Formula	Space group	System	Theory	Remark	Result
gaseous RhHCl2⁺	-	quartet, rearranged, cation of: dichlorohydridorhodium	ωB97M-V//ωB97X-D3(BJ)	-	doublet–quartet electronic energy gap (E_D − E_Q) 0.20 eV
otherwise clean Si(001)-2×1 with in-plane strain ε∥ = +3.0%	-	reaction Cl* + H* → HCl(g) (recombinative desorption) at neighbouring atoms of two dimers in one row (Si-Cl and Si-H), 2.51 nm² supercell	RPBE//r2SCAN+rVV10	r2SCAN+rVV10 missed its lab check on barriers; a bare dimer is flat rather than buckled in some state; a lower path may exist; on this stretched face a flat dimer may be lower; the saddle may be that of another motion	activation energy 2.19 eV; ΔE‡_rev (adsorbed products) 0.02 eV; energetic span δE, max(E_j − E_i) with state j after state i, desorption included 2.32 eV
amorphous SiO2 dried to 1.4 free OH per nm², with strained Si atoms exposed	-	reaction SiHCl3 → SiCl3* + H*, surface cell area 1.45 nm²	ωB97M-V//r2SCAN+rVV10	r2SCAN+rVV10 missed its lab check on barriers; one patch of a glass that a learned potential made; the slab has a lower form	transition-state energy relative to the adsorbed state 0.78 eV; E_TS − E(separated reactants) 0.15 eV
a single Cu adatom on Mo(110) with Ta in a quarter of its top layer	-	-	transition-state theory on PBEsol with r2SCAN+rVV10's prefactor	not checked against measurements; the added element's arrangement is assumed	hop frequency per pathway in the easiest direction at 25 °C 220000 s⁻¹; hop frequency per pathway in the easiest direction at 100 °C 5.1e+06 s⁻¹; hop frequency per pathway in the easiest direction at 250 °C 1.9e+08 s⁻¹; hop frequency per pathway in the easiest direction at 400 °C 1.4e+09 s⁻¹
neutral He atom interacting with a neutral Ir atom in vacuum	-	putative electronic ground state	scalar-relativistic r2SCAN	-	HOMO eigenvalue at an interatomic distance of 0.8 Å -5.99 eV; HOMO eigenvalue at an interatomic distance of 0.9 Å -5.88 eV; HOMO eigenvalue at an interatomic distance of 1 Å -5.78 eV; HOMO eigenvalue at an interatomic distance of 1.1 Å -5.61 eV; HOMO eigenvalue at an interatomic distance of 1.2 Å -5.44 eV; HOMO eigenvalue at an interatomic distance of 1.3 Å -5.30 eV
gas-phase ion-pair formation e⁻ + CoCp(C2H4) → CoCp⁻ + C2H4⁺ + e⁻	-	-	B2GP-PLYP-D3(BJ)//ωB97X-D3(BJ)	not checked against measurements; spin-contaminated; a structure keeps a stray imaginary mode	E_th (thermochemical, 0 K) 10.84 eV
exchange reaction Si(OSiH3)3(OP(O)(OH)2) + HF → SiF(OSiH3)2(OP(O)(OH)2) + SiH3(OH) in aqueous medium	-	non-ionized species at 1 mol·L⁻¹ in pure water, solvent not modeled explicitly	DLPNO-CCSD(T)/CBS//B3LYP-D4 plus ωB97M-V/SMD solvation	checked against only a few measurements; the continuum hydrates HF too weakly	reaction free energy at 25 °C -23.1 kJ/mol
CF2CCHC(CF2)OH on Al-terminated θ-CuAl2(001)	-	-	rev-vdW-DF2	some starts fell apart, so it may be short-lived	smallest bond length between C of the adsorbate and Al of the surface 2.02 Å; d(O–C) in the adsorbate 1.34 Å; longest C-C bond length in the adsorbate 1.52 Å; longest intra-adsorbate C-F bond length 1.50 Å
Mg-Si co-doped wurtzite AlN with 8.33% Mg and 8.33% Si on the cation sites	-	(0001) film, -2% biaxial strain, one Al40Mg4Si4N48 SQS, single-domain	DFT (LDA)	not checked against measurements	piezoelectric tensor component e33 1.27 C m⁻²; piezoelectric tensor component e31 -0.77 C m⁻²; piezoelectric tensor component e15 -0.51 C m⁻²; effective thin-film piezoelectric coefficient e31,f -1.12 C m⁻²
monoclinic (P21/c) Hf0.5Zr0.5O2 with Ga on 18.8% of the cation sites and compensating vacancies on 4.69% of the O sites	-	stress-free, one quasi-random Hf13Zr13Ga6O61 cell	hybrid DFT (HSE06)	not checked against measurements	calculated band gap (counting any defect levels) 5.45 eV
gaseous SeCl	-	name: selenium monochloride	CCSD(T)//ωB97X-D3(BJ)	not checked against measurements	vertical ionisation energy (VIE) 9.38 eV; adiabatic ionization energy 9.33 eV; vertical electron affinity EA_v 2.29 eV; E(neutral) − E(anion) at the anion's equilibrium geometry 2.51 eV
amorphous InGaZnO4 (cooled at 3 K/ps)	-	In atom (bonded to 4 O; to 5 O without the defect; 2.42 Å from the defect) at an O vacancy (charge 0; the missing O was bonded to 1 In, 1 Ga and 2 Zn; nearest metals Zn at 1.7 Å, Ga at 1.8 Å, Zn at 2.3 Å, In at 2.4 Å and Zn at 2.9 Å)	DFT (r2SCAN)	not checked against measurements; a learned potential made the glass; with the core hole its sign may differ	In 1s XPS binding energy shift (initial-state approximation) referenced to the mean of all In sites in the defect-free film 0.44 eV; initial-state contribution to the In 1s binding energy shift, referenced to the same atom with no defect present 0.67 eV
OsAl	Pm-3m	nitrogen diffusing interstitially, at 1 bar N2, assuming a dilute solution and no compound formation	r2SCAN+rVV10 + harmonic transition-state theory on rescaled r2SCAN geometries and vibrations	not checked against measurements	log₁₀ of the permeability Φ (atoms m⁻¹ s⁻¹) at 100 °C -19.9; log₁₀ of the permeability Φ (atoms m⁻¹ s⁻¹) at 400 °C -2.8; log₁₀ of the permeability Φ (atoms m⁻¹ s⁻¹) at 800 °C 5.2
yttrium-doped ZrO2 in the polar Pca2_1 phase, Y on 6.25% of cation sites with compensating V_O on 1.56% of O sites	-	biaxially strained (-2%) (001) film, single Zr30Y2O63 SQS, coherent polarization reversal, O-crossing path through Pbcm (cation planes traversed)	r2SCAN+rVV10	this method missed its lab check; real films switch at far lower fields	intrinsic coercive field from the maximum slope of the switching path, forward 15.6 MV/cm; intrinsic switching field from the maximum slope of the energy path, backward 16.8 MV/cm
amorphous In-Ga-Zn oxide (In:Ga:Zn = 4:1:1)	-	H atom (neighbours In at 1.84 Å (which has 4 O), In at 1.94 Å (4 O); nearest O at 2.47 and 2.66 Å) at an O vacancy holding two H (charge 0; as two H on metals; the missing O was bonded to 4 In; nearest metals In at 2.2 Å, In at 2.2 Å, In at 2.2 Å, In at 2.3 Å and In at 3.7 Å)	LAK on r2SCAN geometries	such values missed their lab check, which had only other elements; a learned potential made the glass; includes a lasting rearrangement of the glass	nuclear quadrupole coupling constant C_Q of ²H 0.069 MHz; asymmetry parameter of the nuclear quadrupole interaction 0.29
conversion of cyclo[CH2CH2CH2CH2CH2]* to cyclo[CH2CH2CH2CH2CH]* + H* over IrSi(011) (Si-terminated, axes chosen so that b < a < c)	-	-	RPBE//rev-vdW-DF2	-	transition-state energy relative to the gas-phase reactant 1.40 eV
Pt2CdZn	P4/mmm	after r2SCAN structural relaxation	r2SCAN + SOC	-	a-axis ρ₀λ figure of merit in the constant-mean-free-path approximation 13.3 ×10⁻¹⁶ Ω m²; ρ₀λ product along c (constant mean free path approximation) 10.2 ×10⁻¹⁶ Ω m²; resistivity times electron mean free path (same λ for all states, from the directional mean of the conductivity) 12.1 ×10⁻¹⁶ Ω m²
VSi2	P6_222	titanium substituting for vanadium	LAK + defect scattering theory	not checked against measurements; only the initial slope, as a whole at.% may add far less	Tr(Δρ_0)/(3c) (c → 0) 23.8 μΩ cm per at.%
In-Ga-Zn oxide (amorphous, 1:3:2 metal atomic ratio)	-	Zn atom (bonded to 4 O; 3.25 Å from the defect) at interstitial H (charge -1; as a hydroxyl; nearest metals Ga at 2.3 Å, Zn at 2.6 Å, Ga at 2.7 Å, Zn at 2.9 Å and Zn at 3.3 Å)	HSE06 on r2SCAN geometries	such values missed their lab check; a learned potential made the glass; metals trap two of the electrons, and in HSE06 such forms are almost never as stable as charge +1	C_Q (e²qQ/h) of ⁶⁷Zn 40.7 MHz
polar orthorhombic (Pca21) ZrO2 with Gd on 12.5% of the cation sites and F on 6.25% of the anion sites	-	stress-free, one quasi-random Zr28Gd4O60F4 cell, single domain, axis 1 the long one and 3 along the polarization as counted from fluorite	r2SCAN+rVV10	not checked against measurements	piezoelectric tensor component e33 -1.43 C m⁻²; piezoelectric tensor component e31 -1.34 C m⁻²; piezoelectric tensor component e32 -1.49 C m⁻²; piezoelectric tensor component e15 -0.18 C m⁻²; piezoelectric tensor component e24 0.67 C m⁻²
adsorbate-free Ge(100) with p(2×2) dimer buckling	-	reaction BCl3 → BCl2* + Cl*, surface cell area 1.28 nm²	r2SCAN+rVV10	not checked against measurements	ΔE, separated reactants → adsorbed products -1.31 eV
antipolar Pbca phase of HfO2 with Mg substituted on 3.12% of the cation sites and 1.56% of the O sites vacant for charge compensation	-	in-plane lattice fixed to the polar phase's (001) plane at -3% biaxial strain, most stable orientation of this phase, one Hf31MgO63 special quasirandom structure	r2SCAN+rVV10	-	mean Bader charge on Mg atoms 1.77 e; mean Bader charge on Hf atoms 2.72 e; mean Bader charge on O atoms -1.37 e
otherwise adsorbate-free β2(2×4) GaAs(001)	-	reaction H2(g) + Cl* → H* + HCl(g) (exchange with a surface group; the molecule's H atom bonds to the surface group's Cl atom, and the rest of the molecule stays on the surface) at a surface Ga atom at the trench's edge, neighbouring As site occupied by H, cell area 2.55 nm²	transition-state theory on r2SCAN+rVV10	not checked against measurements	log10(rate/s⁻¹) per free site from the gas at 1 Torr, 400 °C -7.0; log10(rate/s⁻¹) per free site from the gas at 1 Torr, 550 °C -5.0; log10(rate/s⁻¹) per free site from the gas at 1 Torr, 700 °C -3.7
tetragonal (P42/nmc) ZrO2 with N on 3.12% of the anion sites and H on 3.12% of the anion sites	-	unstrained Zr32O60N2H2 supercell	DFT (r2SCAN)	not checked against measurements	one third of the trace of the optical dielectric tensor 5.25
amorphous oxide of In and Zn in the atomic ratio 1:3	-	In atom (bonded to 6 O; 3.74 Å from the defect) at an O vacancy holding one H (charge -1; as H on metal; the missing O was bonded to 1 In and 3 Zn; nearest metals In at 1.4 Å, Zn at 1.8 Å, Zn at 2.1 Å, Zn at 2.7 Å and Zn at 3.3 Å)	DFT (r2SCAN)	not checked against measurements; a learned potential made the glass; it may ionize in a larger cell; metals trap two of the electrons, and in HSE06 such forms are almost never as stable as charge +1; without the cell's charged background, about 0.2 eV higher per unit of positive charge; with the core hole its sign may differ	In 1s XPS binding energy shift (initial-state approximation) referenced to the mean of all In sites in the defect-free film 0.00 eV; initial-state contribution to the In 1s binding energy shift, referenced to the same atom with no defect present 0.14 eV
aqueous cleavage of the Sb-O bond of Sb(OH)2-OSb(OH)2 (a cluster model of the native oxide of a III-V compound of Sb) by acid hydrolysis with H3O⁺	-	3 added explicit waters, c(etchant) = 1 mol/L, along the associative path	LC-ωPBE-D3(BJ)/SMD//B3LYP-D4	this method missed its lab check; in ωB97M-V/SMD it lies below a neighboring minimum, so is no barrier from that side; probably too high, as the hydronium must stay beside the bond	relative Gibbs energy of TS1 (Sb-O formation, 25 °C, separated reactants taken as zero) 17.9 kJ/mol
gaseous CF3CH=CHF	-	name: (E)-1,3,3,3-tetrafluoropropene	binary-encounter-Bethe (BEB) theory on Hartree-Fock orbitals with an ωB97M-V threshold	not checked against measurements	electron-impact total ionization cross section (TICS) at 12 eV 0.0783 Å²; electron-impact total ionization cross section (TICS) at 15 eV 0.357 Å²; electron-impact total ionization cross section (TICS) at 20 eV 1.09 Å²; electron-impact total ionization cross section (TICS) at 30 eV 3.60 Å²; electron-impact total ionization cross section (TICS) at 50 eV 6.68 Å²; electron-impact total ionization cross section (TICS) at 70 eV 8.00 Å²
the reaction Pt(acac)2(g) + 2 SiH3Cl(g) → PtSi(s) + 2 CH3C(O)CHCCH2(g) + SiCl2(g) + 2 H2(g) + 2 H2O(g)	-	acac: acetylacetonate	RPBE//rev-vdW-DF2	this method missed its lab check, putting depositions too far uphill	ΔE_el for the reaction 1.75 eV; free energy change of the reaction at 200 °C, 1 bar of each gas -1.58 eV; free energy change of the reaction at 300 °C, 1 bar of each gas -2.23 eV; free energy change of the reaction at 400 °C, 1 bar of each gas -2.87 eV
substitutional F_O in the a-SiO2-based stack between W(110) electrodes, O excess 1.8 nm⁻²	-	at interface 1, 3.0 Å away from the last atomic plane of the electrode, bonded to 1×Si and 2×W, 8.8×10¹³ cm⁻²	LAK	one site in one model; the defect moves or rebonds away from this site; includes a wider rearrangement of the stack; not checked against measurements	formation energy with the electron reservoir at the electrode Fermi level and F2 and O2 molecules as the atomic reservoirs -0.88 eV
the gas-phase dissociative ionization e⁻ + SiMe2(OtBu) → SiMe2⁺ + OtBu + 2 e⁻	-	-	ωB97M-V//ωB97X-D3(BJ)	not checked against measurements	E_th (thermochemical, 0 K) 11.41 eV
gas-phase dissociative ionization e⁻ + MgCl(OEt) → MgCl + OEt⁺ (rearranged) + 2 e⁻	-	-	PBE0-D3(BJ)//ωB97X-D3(BJ)	not checked against measurements	E_th (thermochemical, 0 K) 10.12 eV
rutile TiO2 with 1 Ti replaced by C in a supercell of 8 formula units	-	stress-free, space group Cm, the ideal rutile cell's axes a ≤ b	DFT (PBEsol)	the same calculation in r2SCAN+rVV10 missed its lab check; the cell is polar, so this may be a frozen ferroelectric's response; undoped rutile TiO2 comes out much too soft	soft TO mode frequency for E ∥ a 93 cm-1; polar soft-mode frequency ω_SM along b 130 cm-1; frequency of the soft mode polarized along c 96 cm-1; soft-mode fraction of the ionic dielectric constant along a 0.34; ratio of the soft-mode dielectric strength to the ionic permittivity along b 0.26; soft-mode fraction of the ionic dielectric constant along c 0.48